Calculated properties

With r²SCAN, we obtain for SnGe5Se3TeS2 [Cm, #8] (remark: doubtful: it includes the strain energy of another functional's geometry) an enthalpy of formation of -0.15 eV atom⁻¹.
Calculations on MgBe3Se4 [P-43m, #215] with GGA-PBEsol yield an enthalpy of formation of -0.83 eV atom⁻¹.
Calculations on Au6Pd2Sn3Sb [Pmm2] with MACE-MPA-0 (machine-learned potential) yield an enthalpy of formation of 0.02 eV atom⁻¹.
With SevenNet-0 (machine-learned potential), we obtain for TiNbAlC [P-6m2, #187] an enthalpy of formation of -0.67 eV atom⁻¹.